β-Si3N4, germanium-for-nitrogen substitution, charge +2, spin 1/2, on the N site with 3 Si at a mean 1.73 Å, about C1 symmetry, nucleus: Si with 3 N at 1.69 to 1.72 Å and 1 Ge at 2.23 Å, 2.23 Å from the atom with the most spin | DD-PBE0 on HSE06 geometries (remark: this charge is never the stable one; the isotropic part lacks core polarization) | isotropic ²⁹Si hyperfine coupling a: -17.7 MHz | axial ²⁹Si hyperfine coupling b (A∥ = a + 2b): -4.39 MHz
alpha-quartz SiO2 in P3221, Cu on Si's site, charge 0, spin 3/2, about C2 symmetry, nucleus: Si with 4 O at 1.61 to 1.63 Å, 3.11 Å from the atom with the most spin, mean of 2 alike, the lower in isotropic coupling's size of 2 such | HSE06 (remark: the isotropic part lacks core polarization) | isotropic ²⁹Si hyperfine coupling a: 0.41 MHz | axial ²⁹Si hyperfine coupling b (A∥ = a + 2b): -0.89 MHz
zinc-blende Si0.5Ge0.5 in F-43m, silicon self-interstitial, an ordered alloy, charge +1, spin 1/2, about C1 symmetry, nucleus: Si with 3 Ge at 2.35 to 2.49 Å and 1 Si at 2.41 Å, with the most spin | r2SCAN on HSE06 geometries (remark: this charge is never the stable one; sensitive to the k-mesh; rough, as it's sensitive to the k-mesh; the isotropic part lacks core polarization) | isotropic ²⁹Si hyperfine coupling a: -129 MHz | axial ²⁹Si hyperfine coupling b (A∥ = a + 2b): -43.3 MHz
sinoite (Si2N2O), oxygen-on-nitrogen antisite adjacent to a vacancy on the silicon sublattice, charge 0, spin 1/2, about C1 symmetry, nucleus: Si with 2 O at 1.66 to 1.78 Å and 3 N at 1.81 to 1.94 Å, part of the defect, 1.93 Å from the atom with the most spin | DD-PBE0 on HSE06 geometries (remark: the isotropic part lacks core polarization) | isotropic ²⁹Si hyperfine coupling a: 12.3 MHz | axial ²⁹Si hyperfine coupling b (A∥ = a + 2b): -1.00 MHz
4H-SiC in P63mc, oxygen-for-carbon substitution adjacent to an oxygen-for-carbon substitution, 4H polytype, charge +1, spin 1/2, on the hexagonal site of C and the hexagonal site of C, about C1 symmetry, nucleus: Si with 4 C at 1.87 to 1.88 Å, 3.01 Å from the atom with the most spin | DD-PBE0 on HSE06 geometries (remark: this charge is never the stable one; the isotropic part lacks core polarization) | isotropic ²⁹Si hyperfine coupling a: -36.2 MHz | axial ²⁹Si hyperfine coupling b (A∥ = a + 2b): -3.53 MHz
diamond cubic Si in Fd-3m, C on Si's site next to a vacancy of Si, charge +1, spin 1/2, about C3v symmetry, nucleus: Si with 4 Si at 2.35 to 2.38 Å, 3.4 Å from the atom with the most spin, mean of 3 alike | r2SCAN on HSE06 geometries (remark: sensitive to the k-mesh; the isotropic part lacks core polarization) | isotropic ²⁹Si hyperfine coupling a: -34.6 MHz | axial ²⁹Si hyperfine coupling b (A∥ = a + 2b): -6.77 MHz
HfSiO4 in I41/amd, vacancy of Si, charge -1, spin 1/2, about C1 symmetry, nucleus: Si with 4 O at 1.63 Å, 2.91 Å from the atom with the most spin | DD-PBE0 on HSE06 geometries (remark: the isotropic part lacks core polarization) | isotropic ²⁹Si hyperfine coupling a: -0.16 MHz | axial ²⁹Si hyperfine coupling b (A∥ = a + 2b): -0.51 MHz